DFT results

Within optPBE-vdW, Sn-site Ga (site 1 of 2) in Sn3Ba4O10 (No. 139) (1 out of 6) is found to have a computed widest band gap in the vicinity of the Fermi level of 1.691 eV and a computed gap between the highest occupied and lowest unoccupied levels of 0.000 eV.
CoPd4Ni4 (I4/mmm) was studied in PBEsol+DMFT, where its maximum dynamically screened moment of a d shell in the paramagnetic state equals 1.873 μ_B and its largest instantaneous d-shell magnetic moment equals 1.988 μ_B.
ordered Hf0.5Ti1.5Cu (No. 99) was studied in DFT (PBEsol) (remark: without LO-TO splitting), where its highest phonon wavenumber at q = 0 (without LO–TO splitting) equals 294 cm⁻¹.
Au2Nb (No. 191) was studied in r2SCAN meta-GGA, where its DOS within ~0.2 eV of E_F equals 0.285 states/eV per atom and its average band velocity magnitude at E_F equals 6.601 10⁵ m/s.
The (100) face of Mo5Nb2Ta (No. 139) (9.0-Å-thick slab) was studied in DFT-LDA, where its work function φ equals 4.3 eV.
A (010)-oriented slab of Ga2PtCa (≈10 Å thick, Ca → Ba substitution at the outermost Ca sites) was studied in HISS (remark: doubtful), where its DOS within ~0.2 eV of E_F equals 0.343 states/eV per atom.
In experiments on Sb2Se3 (phase not stated), the smallest direct gap is 1.17 eV (polycrystal, stoichiometric). Within rVV10, Sb2Se3 (No. 14) is found to have a computed E_g^dir of 0.756 eV.
The (110) face of Cu4Pd5 (No. 139) (22.7-Å-thick slab) was studied in r2SCAN meta-GGA, where its work function φ equals 5.0 eV.
A neutral Rb vacancy in K2RbCsOI2 (No. 107) (simulation box of 35 atoms) was studied in DFT (PBEsol), where its total magnetic moment per cell equals 1 μ_B and its largest local magnetic moment (spin contribution) equals 0.337 μ_B.
Ga2Pt3Sr (No. 191) was studied in SevenNet-0 (machine-learned potential), where its mean atomic volume equals 19 Å3/atom.
A (100)-oriented slab of Fe2O3 (≈10 Å thick, Fe → Al substitution at the outermost Fe sites) was studied in DFT (PBEsol), where its mean nearest-neighbor separation equals 1.840 angstrom, its distance between the outermost atomic planes equals 9.009 angstrom and its nearest-neighbour distance from a substitution site to the rest of the slab equals 1.786 angstrom.
Within DFT (PBEsol), the (001) face of MoTi4N4 (No. 87) (8.4-Å-thick slab) is found to have a DOS within ~0.2 eV of E_F of 0.469 states/eV per atom.
ordered In0.4Al0.6P (No. 160) was studied in optB88-vdW, where its computed VBM–CBM gap equals 1.2 eV.
A neutral In antisite on the Al site in AlGa4In2As7 (No. 160) (relative to the pure elements, supercell of 56 atoms) was studied in MS1 (remark: doubtful: it includes the strain energy of another functional's geometry), where its E_form equals 0.8 eV.
The (11-20) face of Al4ZnAs4Se (No. 160) (4.0-Å-thick slab) was studied in r2SCAN meta-GGA, where its surface energy σ equals 0.6 J/m².
The (001) surface of RhPt8Al2 (C2/m) (5.9 Å film) was studied in DFT (PBEsol), where its computed VBM–CBM gap equals 0.0 eV.